Computed values

* Ba3Fe2O5Te (space group P4/mmm): HSE computed minimum vertical gap between the valence and conduction bands 1.28 eV
* Fe2TaGe (space group Fm-3m): r²SCAN shear modulus μ 99.9 GPa, Young's modulus 256 GPa, lateral contraction ratio ν 0.28, density 11.6 g cm⁻³, bulk modulus 194 GPa, A_U 0.13
* Mg5In (space group #65): r²SCAN Fermi-level DOS projected onto In 5s orbitals (per eV per In atom) 0.056, Fermi-level DOS projected onto In 5p orbitals (per eV per In atom) 0.55
* NaUO2(CO3) (space group #31): r2SCAN+U E above hull 34 meV per atom, density 5.09 g cm⁻³
* La3PdGa3 (space group C2/m): r²SCAN Fermi-level DOS projected onto La 5d orbitals (per eV per La atom) 0.73, Fermi-level DOS projected onto La 4f orbitals (per eV per La atom) 0.090, Fermi-level DOS projected onto Pd 4d orbitals (per eV per Pd atom) 0.21, Fermi-level DOS projected onto Ga 4s orbitals (per eV per Ga atom) 0.025, Fermi-level DOS projected onto Ga 4p orbitals (per eV per Ga atom) 0.60
* TlSbP2S6 (space group #4): r2SCAN+rVV10 m_e* 1.30 m0
* Mg3Pd2PtZn3 (space group #189): r²SCAN worst-axis ρ_0λ 12.3 ×10⁻¹⁶ Ω m²
* BaWN3 (space group #1): HSE computed band gap 1.77 eV
* RbNaOsF6 (space group #149): HSE computed band gap 2.32 eV
* CsTl2GaF6 (space group R-3m): r²SCAN Bader volume averaged over Cs sites 36.7 Å^3, Bader volume averaged over Tl sites 29.7 Å^3, Bader volume averaged over Ga sites 6.5 Å^3, Bader volume averaged over F sites 14.8 Å^3
* Ti3Rh2Zn3 (space group #189): r²SCAN computed band gap 0.00 eV
* Hg3Po2Br2 (space group #199): r2SCAN+rVV10 V/N 32.3 Å³/atom
* CrSiS3 (space group #148): r2SCAN+rVV10 Cr 3d orbital occupancy per atom 4.7, occupied Cr 3d band centre relative to the VBM -2.06 eV, Si 3p orbital occupancy per atom 2.4, S 3p orbital occupancy per atom 4.6, occupied S 3p band centre relative to the VBM -2.88 eV
* FeAl2 (space group Fd-3m): r²SCAN compression modulus 115 GPa
* Ti3ZnGa4 (space group Pmna): r²SCAN V/N 15.4 Å³/atom
* Li2TaO3 (space group #12): r²SCAN shear modulus μ 72.5 GPa, Young's modulus 181 GPa, lateral contraction ratio ν 0.25, density 7.04 g cm⁻³, bulk modulus 114 GPa, A_U 1.5
* TlMoO2(PO4) (space group #70): r²SCAN P 3p orbital occupancy per atom 1.0, occupied P 3p band centre relative to the VBM -5.20 eV, O 2p orbital occupancy per atom 4.8, occupied O 2p band centre relative to the VBM -2.68 eV
* ordered Ta0.5Nb1.5Ga (space group #65): r²SCAN reflectance at a wavelength of 450 nm 55 %, reflectance at a wavelength of 550 nm 58 %, reflectance at a wavelength of 633 nm 58 %, reflectance at a wavelength of 650 nm 58 %
* KPuVO5 (space group C2/c): r2SCAN+U V 3d orbital occupancy per atom 2.9, occupied V 3d band centre relative to the VBM -4.33 eV, O 2p orbital occupancy per atom 4.7, occupied O 2p band centre relative to the VBM -3.20 eV
* BaCa4Mg2 (space group #65): r²SCAN total magnetic moment per atom 0.12 μB per atom
* MgHf6Rh5 (space group #71): r²SCAN C_abs/V of a small sphere in water (400–700 nm) 19 μm²/μm³, C_abs/V of a small sphere in water (700–1350 nm) 5.6 μm²/μm³
* La6Ni2N (space group #14): r²SCAN net magnetization 0.014 T, spin polarization at E_F 2 %
* nickel(II) tellurite (space group #62): r2SCAN+U m_e* 2.60 m0
* RbLiMg(BH4)4 (space group #41): HSE computed minimum vertical gap between the valence and conduction bands 7.85 eV, computed band gap with SOC 7.77 eV
* RhAl7 (space group #225): r²SCAN V/N 15.1 Å³/atom
* MgPd6Sb (space group P4/mmm): r²SCAN average interband ε₂ between 800 and 2500 nm 44
* Y2AlTe (space group Cmcm): r2SCAN+rVV10 formation energy per atom -1.07 eV per atom
* Rb2SbBrCl6 (space group P-1): r2SCAN+rVV10 shifted to the HSE06 gap refractive index n (λ → ∞) 1.96, high-frequency dielectric constant ε_∞ 3.83, n(589 nm) 1.62, long-wavelength Δn 0.526, 589 nm birefringence 0.337, direct optical absorption onset E_onset at 1 μm⁻¹ 1.65 eV
* nickel(II) pyrovanadate (space group #12): r2SCAN+U compression modulus 134 GPa
* Cs4La3CeTe8 (space group R-3m): r2SCAN+rVV10 net magnetization 0.017 T
* La3Au9Sn2 (space group #71): r²SCAN real part ε_1 of the complex permittivity for 633 nm light -10, imaginary part of the dielectric constant at a wavelength of 633 nm 17
* Cu2CdGeSe3S (space group Cm): r²SCAN energy spacing of the two uppermost valence bands 0.00 eV